DFT results

According to scalar-relativistic LDA, an isolated pair of neutral Li and Ga atoms (lowest electronic state found, relative to the separate atoms) (remark: not checked against measurements) has a pair interaction energy at an interatomic distance of 0.07 Å of 11312.8 eV, a pair interaction energy at an interatomic distance of 0.1 Å of 6623.4 eV, a pair interaction energy at an interatomic distance of 0.125 Å of 4618.8 eV, a pair interaction energy at an interatomic distance of 0.15 Å of 3363.9 eV, a pair interaction energy at an interatomic distance of 0.2 Å of 1922.7 eV and a pair interaction energy at an interatomic distance of 0.25 Å of 1179.9 eV. According to scalar-relativistic MP2, a single gas-phase pair of neutral Br and Sr atoms (ΔE = E_pair − ΣE_atom, lowest electronic state identified) (remark: not checked against measurements) has a pair interaction energy at an interatomic distance of 1.4 Å of 41.26 eV, a pair interaction energy at an interatomic distance of 1.5 Å of 28.74 eV, a pair interaction energy at an interatomic distance of 1.6 Å of 19.28 eV, a pair interaction energy at an interatomic distance of 1.8 Å of 7.569 eV, a pair interaction energy at an interatomic distance of 2 Å of 1.410 eV and a pair interaction energy at an interatomic distance of 2.2 Å of -1.726 eV. At the scalar-relativistic PBE0 level, a single gas-phase pair of neutral Sc and Pt atoms (ΔE = E_pair − ΣE_atom, lowest electronic state identified) (remark: not checked against measurements) shows a pair interaction energy at an interatomic distance of 0.7 Å of 684.9 eV, a pair interaction energy at an interatomic distance of 0.8 Å of 395.7 eV and a pair interaction energy at an interatomic distance of 0.9 Å of 234.5 eV. According to scalar-relativistic CCSD(T), an isolated pair of neutral Mn and Mo atoms (lowest electronic state found, relative to the separate atoms) (remark: not checked against measurements; less sure, as one determinant describes the pair poorly) has a pair interaction energy at an interatomic distance of 1.6 Å of 2.283 eV. According to scalar-relativistic r2SCAN, a single gas-phase pair of neutral V and As atoms (ΔE = E_pair − ΣE_atom, lowest electronic state identified) (remark: not checked against measurements; r2SCAN's free V atom has a configuration that isn't the lowest in CCSD(T)) has a pair interaction energy at an interatomic distance of 0.9 Å of 167.5 eV, a pair interaction energy at an interatomic distance of 1 Å of 106.0 eV, a pair interaction energy at an interatomic distance of 1.1 Å of 66.87 eV, a pair interaction energy at an interatomic distance of 1.2 Å of 41.66 eV, a pair interaction energy at an interatomic distance of 1.3 Å of 25.90 eV and a pair interaction energy at an interatomic distance of 1.4 Å of 15.92 eV. At the scalar-relativistic ωB97M-V level, a single gas-phase pair of neutral He and Co atoms (ΔE = E_pair − ΣE_atom, lowest electronic state identified) (remark: not checked against measurements) shows a pair interaction energy at an interatomic distance of 0.05 Å of 10723.6 eV, a pair interaction energy at an interatomic distance of 0.07 Å of 6760.8 eV, a pair interaction energy at an interatomic distance of 0.1 Å of 3985.5 eV, a pair interaction energy at an interatomic distance of 0.125 Å of 2802.5 eV, a pair interaction energy at an interatomic distance of 0.15 Å of 2068.0 eV and a pair interaction energy at an interatomic distance of 0.2 Å of 1218.6 eV. At the scalar-relativistic CCSD(T) level, a single gas-phase pair of neutral Sn and Hf atoms (ΔE = E_pair − ΣE_atom, lowest electronic state identified) (remark: not checked against measurements; lacks spin-orbit coupling, which matters here) shows a pair interaction energy at an interatomic distance of 1.1 Å of 177.7 eV, a pair interaction energy at an interatomic distance of 1.2 Å of 117.7 eV, a pair interaction energy at an interatomic distance of 1.3 Å of 78.25 eV, a pair interaction energy at an interatomic distance of 1.4 Å of 52.00 eV, a pair interaction energy at an interatomic distance of 1.5 Å of 34.33 eV and a pair interaction energy at an interatomic distance of 1.6 Å of 22.33 eV. According to scalar-relativistic LDA, a single gas-phase pair of neutral Al and In atoms (ΔE = E_pair − ΣE_atom, lowest electronic state identified) (remark: not checked against measurements) has a pair interaction energy at an interatomic distance of 0.5 Å of 1193.7 eV, a pair interaction energy at an interatomic distance of 0.6 Å of 687.0 eV, a pair interaction energy at an interatomic distance of 0.7 Å of 424.3 eV, a pair interaction energy at an interatomic distance of 0.8 Å of 270.0 eV, a pair interaction energy at an interatomic distance of 0.9 Å of 167.3 eV and a pair interaction energy at an interatomic distance of 1 Å of 104.5 eV. At the scalar-relativistic r2SCAN level, a single gas-phase pair of neutral Co and Ru atoms (ΔE = E_pair − ΣE_atom, lowest electronic state identified) (remark: not checked against measurements) shows a pair interaction energy at an interatomic distance of 0.7 Å of 540.5 eV and a pair interaction energy at an interatomic distance of 0.8 Å of 303.5 eV. At the scalar-relativistic CCSD(T) level, a single gas-phase pair of neutral Kr and Zr atoms (ΔE = E_pair − ΣE_atom, lowest electronic state identified) (remark: not checked against measurements) shows a pair interaction energy at an interatomic distance of 0.4 Å of 4238.0 eV, a pair interaction energy at an interatomic distance of 0.45 Å of 3089.3 eV, a pair interaction energy at an interatomic distance of 0.5 Å of 2251.6 eV, a pair interaction energy at an interatomic distance of 0.6 Å of 1207.6 eV, a pair interaction energy at an interatomic distance of 0.7 Å of 709.6 eV and a pair interaction energy at an interatomic distance of 0.8 Å of 448.2 eV. At the scalar-relativistic ωB97M-V level, a single gas-phase pair of neutral Co and Zn atoms (ΔE = E_pair − ΣE_atom, lowest electronic state identified) (remark: not checked against measurements) shows a pair interaction energy at an interatomic distance of 0.6 Å of 666.1 eV, a pair interaction energy at an interatomic distance of 0.7 Å of 390.9 eV, a pair interaction energy at an interatomic distance of 0.8 Å of 239.2 eV, a pair interaction energy at an interatomic distance of 0.9 Å of 146.1 eV, a pair interaction energy at an interatomic distance of 1 Å of 89.66 eV and a pair interaction energy at an interatomic distance of 1.1 Å of 56.09 eV. According to scalar-relativistic Hartree-Fock, an isolated pair of neutral K and Pt atoms (lowest electronic state found, relative to the separate atoms) (remark: not checked against measurements) has a pair interaction energy at an interatomic distance of 0.3 Å of 8512.2 eV, a pair interaction energy at an interatomic distance of 0.35 Å of 5719.4 eV, a pair interaction energy at an interatomic distance of 0.4 Å of 3951.2 eV, a pair interaction energy at an interatomic distance of 0.45 Å of 2789.7 eV, a pair interaction energy at an interatomic distance of 0.5 Å of 2018.7 eV and a pair interaction energy at an interatomic distance of 0.6 Å of 1130.8 eV. According to scalar-relativistic Hartree-Fock, an isolated pair of neutral In and Pt atoms (lowest electronic state found, relative to the separate atoms) (remark: not checked against measurements) has a pair interaction energy at an interatomic distance of 0.9 Å of 484.0 eV and a pair interaction energy at an interatomic distance of 1 Å of 307.9 eV. According to scalar-relativistic Hartree-Fock, a single gas-phase pair of neutral Mg and K atoms (ΔE = E_pair − ΣE_atom, lowest electronic state identified) (remark: not checked against measurements) has a pair interaction energy at an interatomic distance of 0.125 Å of 11426.9 eV, a pair interaction energy at an interatomic distance of 0.15 Å of 8355.7 eV, a pair interaction energy at an interatomic distance of 0.2 Å of 4839.1 eV, a pair interaction energy at an interatomic distance of 0.25 Å of 3041.6 eV, a pair interaction energy at an interatomic distance of 0.3 Å of 2055.1 eV and a pair interaction energy at an interatomic distance of 0.35 Å of 1478.0 eV. According to scalar-relativistic r2SCAN, an isolated pair of neutral Na and Rb atoms (lowest electronic state found, relative to the separate atoms) (remark: not checked against measurements) has a pair interaction energy at an interatomic distance of 0.5 Å of 858.7 eV, a pair interaction energy at an interatomic distance of 0.6 Å of 502.5 eV, a pair interaction energy at an interatomic distance of 0.7 Å of 296.4 eV, a pair interaction energy at an interatomic distance of 0.8 Å of 182.3 eV, a pair interaction energy at an interatomic distance of 0.9 Å of 118.2 eV and a pair interaction energy at an interatomic distance of 1 Å of 80.58 eV. According to scalar-relativistic MP2, an isolated pair of neutral B and Pb atoms (lowest electronic state found, relative to the separate atoms) (remark: not checked against measurements; lacks spin-orbit coupling, which matters here) has a pair interaction energy at an interatomic distance of 0.8 Å of 142.5 eV, a pair interaction energy at an interatomic distance of 0.9 Å of 88.79 eV, a pair interaction energy at an interatomic distance of 1 Å of 56.50 eV, a pair interaction energy at an interatomic distance of 1.1 Å of 36.28 eV, a pair interaction energy at an interatomic distance of 1.2 Å of 23.15 eV and a pair interaction energy at an interatomic distance of 1.3 Å of 14.51 eV.